{"formula": "BeMg₄S₄Te", "sg": "R3m", "xc": "DFT (PBEsol)", "softest optical mode frequency at q = 0 (negative if unstable) [1/cm]": 24.96}
{"formula": "CaCdSn", "sg": "P6₃mc", "xc": "WC", "calculated band gap Eg [eV]": 0.00}